Calculated properties

When NbWRh2Ni4 in Cmmm is calculated with mBEEF (remark: doubtful: it includes the strain energy of another functional's geometry), the E$_{mix}$ (ref. WRhNi$_{2}$ and NbRhNi$_{2}$, both P4/mmm) is 6.840 meV per atom.